compound; space group; system; functional; remark; CBM effective mass [mₑ]; experiment
MgZnNBr; R3m; at 1 GPa; RPBE+D3; -; 0.16; -
orthorhombic Ti3ZrO8; Cmmm; +1.5% shear deformation between [100] and [010]; DFT (LDA); doubtful; 0.91; -
rhombohedral CrNaSe2; R-3m; ε_[1-100] = -0.75%, uniaxial; DFT (LDA); doubtful; 0.33; -
trigonal GaIn3Se3S; P3m1; -; PBE+D3(BJ); -; 0.09; -
β-silicon nitride; -; +3% shear deformation between [11-20] and [1-100]; GLLB-SC; -; 0.43; Si3N4 (amorphous): electron mass 0.5 m_e (film, approximate value)
monoclinic Si3CO8; C2; under biaxial strain of +1.5% in the (001) plane; GLLB-SC; -; 0.57; -
monoclinic W4SeS7; Cm; under biaxial strain of -2.4% in the (100) plane; PBE+D3(BJ); doubtful; 0.43; -
orthorhombic WBiLiO6; Imma; -; DFT-PBEsol; -; 0.82; -
triclinic Re2S4Cl5; P1; -; TASK; doubtful; 4.05; -
SrCaHf2O6; Cmmm; -; r2SCAN+D3(BJ)-ATM; -; 0.53; -
monoclinic Mo2W2Se7Te; Pm; -; PBE+D3(BJ); doubtful; 0.79; -
trigonal SnGeS4; P3m1; -; r2SCAN+D3(BJ); -; 0.40; -
Sn2ZrHfSe8; -; 2D slab; DFT-r2SCAN; -; 0.60; -
cubic calcium titanium oxide; Pm-3m; -; WC; -; 0.53; -
Mg2SnZnO4; I4mm; at 4 GPa; DFT-PBEsol; -; 0.31; -
trigonal Mo3WS7Se; P3m1; under biaxial strain of +2% in the (0001) plane; PBE+D3(BJ); doubtful: the gap is so narrow that the bands may be inverted; 0.62; -